Simulation summary

LiCa7Ge3H3 [Pnma], Ca on Li's site / hybrid DFT (HSE06) / (0/+) thermodynamic transition level above the valence band edge: 1.23 eV / (0/+) thermodynamic transition level below the conduction band edge: 0.01 eV
Ga7AlP8 [F-43m], P on Ga's site, site 4a at 0 0 0 / hybrid DFT (HSE06) / (+/2+) thermodynamic transition level above the valence band edge: 1.09 eV / (+/2+) thermodynamic transition level below the conduction band edge: 1.18 eV / (0/+) thermodynamic transition level above the valence band edge: 1.37 eV / (0/+) thermodynamic transition level below the conduction band edge: 0.89 eV / (−/0) thermodynamic transition level above the valence band edge: 2.01 eV / (−/0) thermodynamic transition level below the conduction band edge: 0.26 eV